Task: estimate the transition-state theory on HSE06-D3(BJ)//r²SCAN+rVV10 result for the reaction MoCl5 → MoCl4* + Cl* at a full inhibitor layer of bis(dimethylamino)dimethylsilane (bound by SiMe2(NMe2)2 + H* → SiC4H12N* + C2H7N; 1.7 per nm²) on OH-terminated amorphous HfO2 (6.7 OH nm⁻²) (cell footprint 1.19 nm², gas pressure set to 10 Pa) (remark: not checked against measurements; a higher saddle may lie on the way; a surface atom is drawn up, over an unknown barrier; an unconfirmed saddle; its electronic state is in doubt; one patch of a glass that a learned potential made; the product can fall back, so it assumes a further step that takes 1 s; with estimated vibrations).
Answer: log10 of the site-normalised net rate (s⁻¹) at 250 °C, parallel reactions not considered 2.9, log10 of the site-normalised net rate (s⁻¹) at 400 °C, parallel reactions not considered 2.0 and log10 of the site-normalised net rate (s⁻¹) at 550 °C, parallel reactions not considered 1.1

Task: estimate the transition-state theory on rev-vdW-DF2//r²SCAN+rVV10 result for the reaction Mo(PhEt)2 → C16H19Mo* + H* (by C-H scission, on the surface's metal atoms; Mo(PhEt)2 = bis(ethylbenzene)molybdenum) at a full inhibitor layer of butanal (bound by butanal → C4H7O* + ½ H2; 5.6 per nm²), less one molecule per cell, on bare (100) face of TiN (cell footprint 1.78 nm², gas pressure set to 10 Pa) (remark: not checked against measurements; from a constrained structure, not a true saddle; the final products' energy is unknown; with estimated vibrations).
Answer: log10 of the site-normalised net rate (s⁻¹) at 150 °C, parallel reactions not considered -22.8, log10 of the site-normalised net rate (s⁻¹) at 250 °C, parallel reactions not considered -18.8 and log10 of the site-normalised net rate (s⁻¹) at 350 °C, parallel reactions not considered -16.0

Q: What does transition-state theory on rev-vdW-DF2//r²SCAN+rVV10 give for the reaction Zr(NMe2)4 → Zr(NMe2)3* + NMe2* (Zr(NMe2)4 = tetrakis(dimethylamido)zirconium) at a full inhibitor layer of butanethiol (bound by BuSH → C4H9* + S* + ½ H2; 2.7 per nm²) on bare W(110) (1.48 nm² cell, gas at 10 Pa) (remark: not checked against measurements; from a constrained structure, not a true saddle; the inhibitors move aside, over an unknown barrier; the product can fall back, so it assumes a further step that takes 1 s; the top may be a constrained point on the way into the layer; with estimated vibrations)?
A: The log10 of the site-normalised net rate (s⁻¹) at 150 °C, parallel reactions not considered is -15.2, the log10 of the site-normalised net rate (s⁻¹) at 250 °C, parallel reactions not considered is -16.3 and the log10 of the site-normalised net rate (s⁻¹) at 350 °C, parallel reactions not considered is -16.9.

Q: What does transition-state theory on rev-vdW-DF2//r²SCAN+rVV10 give for the reaction C4H10O3P* + H2 → BuPO3H2 + H* at a full inhibitor layer of butylphosphonic acid (bound by BuPO3H2 + OH* → PC4H10O3* + H2O; 0.7 per nm²) on methylated amorphous SiO2 with 2.8 Si-CH3/nm² and 1.4 OH/nm² (model of SiOCH) (cell footprint 1.45 nm², gas pressure set to 10 Pa) (remark: r2SCAN+rVV10 missed its lab check on layers' densities and losses; one patch of a glass that a learned potential made; the slab may have a lower form)?
A: The log10 of the site-normalised net rate (s⁻¹) at 150 °C, parallel reactions not considered is -16.3, the log10 of the site-normalised net rate (s⁻¹) at 250 °C, parallel reactions not considered is -12.8, the log10 of the site-normalised net rate (s⁻¹) at 350 °C, parallel reactions not considered is -10.4 and the log10 of the site-normalised net rate (s⁻¹) at 450 °C, parallel reactions not considered is -8.6.

Q: What does transition-state theory on optB88-vdW//r²SCAN+rVV10 give for the reaction C2H3O2* → CH3* + CO2 at a full inhibitor layer of acetic acid (bound by AcOH → C2H3O2* + ½ H2; 6.7 per nm²) on clean Cu(111) (slab cell with a surface area of 1.48 nm²) (remark: r2SCAN+rVV10 missed its lab check on layers' densities and losses; a surface atom is also pulled from its site; faster ways of decomposing weren't searched; with estimated vibrations)?
A: The log10 of the site-normalised net rate (s⁻¹) at 150 °C, parallel reactions not considered is -14.0, the log10 of the site-normalised net rate (s⁻¹) at 250 °C, parallel reactions not considered is -8.8, the log10 of the site-normalised net rate (s⁻¹) at 350 °C, parallel reactions not considered is -5.2 and the log10 of the site-normalised net rate (s⁻¹) at 450 °C, parallel reactions not considered is -2.7.

Q: What does transition-state theory on rev-vdW-DF2//r²SCAN+rVV10 give for the reaction [C4H9S]* + MoCl5 → Cl* + [C4H9S]MoCl4 at a full inhibitor layer of butanethiol (bound by BuSH → C4H9S* + ½ H2; 5.7 per nm²) on clean Ru(0001) (cell footprint 1.57 nm², gas pressure set to 10 Pa) (remark: not checked against measurements; each molecule is taken to wait as the bound ion; from a constrained structure, not a true saddle; the adsorbed precursor is ionized, so this holds only at about one per cell; the separated products may be too high; the top may be a constrained point on the way into the layer; with estimated vibrations)?
A: The log10 of the site-normalised net rate (s⁻¹) at 250 °C, parallel reactions not considered is -14.6, the log10 of the site-normalised net rate (s⁻¹) at 400 °C, parallel reactions not considered is -11.6 and the log10 of the site-normalised net rate (s⁻¹) at 550 °C, parallel reactions not considered is -9.6.

Task: estimate the transition-state theory on HSE06-D3(BJ)//r²SCAN+rVV10 result for the reaction O-H* + AlMe2(OiPr) → O-AlMe(OiPr)* + CH4 (AlMe2(OiPr) = isopropoxodimethylaluminium) at a full inhibitor layer of aniline (bound by aniline + OH* → C6H6N* + H2O; 4.5 per nm²) on OH-terminated amorphous Al2O3 (7.2 OH nm⁻²) (cell footprint 1.11 nm², gas pressure set to 10 Pa) (remark: not checked against measurements; one patch of a glass that a learned potential made; the slab has a lower form; with estimated vibrations).
Answer: log10 of the site-normalised net rate (s⁻¹) at 150 °C, parallel reactions not considered -14.2, log10 of the site-normalised net rate (s⁻¹) at 250 °C, parallel reactions not considered -12.5 and log10 of the site-normalised net rate (s⁻¹) at 350 °C, parallel reactions not considered -11.3

Task: estimate the transition-state theory on rev-vdW-DF2//r²SCAN+rVV10 result for the reaction N-H* + Ru(tmm)(CO)3 → N-Ru(CO)3(tmm·H)* (Ru(tmm)(CO)3 = tricarbonyl(trimethylenemethane)ruthenium) at a full inhibitor layer of HCOOH (bound by HCOOH + NH2* → CHO2* + NH3; 4.3 per nm²), less one molecule per cell, on a-Si3N4 with 4.3 NH2/nm² and 4.3 NH/nm² (cell footprint 1.16 nm², gas pressure set to 10 Pa) (remark: not checked against measurements; from a constrained structure, not a true saddle; its edge-sharing tetrahedra may be unusually reactive; one patch of a glass that a learned potential made; the product can fall back, so it assumes a further step that takes 1 s; the slab has a lower form; the true top may be higher; with estimated vibrations).
Answer: log10 of the site-normalised net rate (s⁻¹) at 150 °C, parallel reactions not considered -14.9, log10 of the site-normalised net rate (s⁻¹) at 250 °C, parallel reactions not considered -14.6 and log10 of the site-normalised net rate (s⁻¹) at 350 °C, parallel reactions not considered -14.4

Q: What does transition-state theory on optB88-vdW//r²SCAN+rVV10 give for the reaction AcOH → OAc* + H* (by O-H scission, opening one of the surface's Si-Si bonds; AcOH = acetic acid) on Si(100)-(2×1) with two H per dimer, one on each dimer atom (cell footprint 1.18 nm², gas pressure set to 10 Pa) (remark: r2SCAN+rVV10 missed its lab check on sticking probabilities; with estimated vibrations)?
A: The log10 of the site-normalised net rate (s⁻¹) at 150 °C, parallel reactions not considered is -12.8, the log10 of the site-normalised net rate (s⁻¹) at 250 °C, parallel reactions not considered is -10.3, the log10 of the site-normalised net rate (s⁻¹) at 350 °C, parallel reactions not considered is -8.6 and the log10 of the site-normalised net rate (s⁻¹) at 450 °C, parallel reactions not considered is -7.5.

Task: estimate the transition-state theory on r²SCAN+rVV10 result for the reaction [C5H4N]* + Ru(EtCp)2 → EtCp* + [C5H4N]Ru(EtCp)* (Ru(EtCp)2 = bis(ethylcyclopentadienyl)ruthenium) at a full inhibitor layer of pyridine (bound by pyridine → C5H4N* + ½ H2; 4.6 per nm²) on bare Mo(110) (1.54 nm² cell, gas at 10 Pa) (remark: not checked against measurements; from a constrained structure, not a true saddle; the final products' energy is unknown; with estimated vibrations).
Answer: log10 of the site-normalised net rate (s⁻¹) at 150 °C, parallel reactions not considered -64.9, log10 of the site-normalised net rate (s⁻¹) at 250 °C, parallel reactions not considered -52.8 and log10 of the site-normalised net rate (s⁻¹) at 350 °C, parallel reactions not considered -44.6

Q: What does transition-state theory on ωB97M-V//r²SCAN+rVV10 give for the reaction [C5H7O2]* + HfCl4 → Cl* + [C5H7O2]HfCl3* at a full inhibitor layer of acetylacetone (enol) (bound by Hacac + OH* → C5H7O2* + H2O; 2.0 per nm²), less one molecule per cell, on OH-terminated amorphous TiO2 (4.1 OH nm⁻²) (cell footprint 1.46 nm², gas pressure set to 10 Pa) (remark: not checked against measurements; from a constrained structure, not a true saddle; one patch of a glass that a learned potential made; the product can fall back, so it assumes a further step that takes 1 s; with estimated vibrations)?
A: The log10 of the site-normalised net rate (s⁻¹) at 150 °C, parallel reactions not considered is -6.0, the log10 of the site-normalised net rate (s⁻¹) at 250 °C, parallel reactions not considered is -4.8 and the log10 of the site-normalised net rate (s⁻¹) at 350 °C, parallel reactions not considered is -4.1.